Calculated properties

| Crystal | Symmetry | System | Functional | Computed band gap [eV] |
|---|---|---|---|---|
| indium gold antimonide (InAu2Sb) | P-6m2, hexagonal | (11-20) surface plane, 8.6-Å-thick slab | LDA | 0.00 |